When K2In2AsP (P-1) is calculated with DFT (r2SCAN), the energy relative to the composition-weighted average of KInP and KInAs in their C2/m forms is 1.025 meV/atom.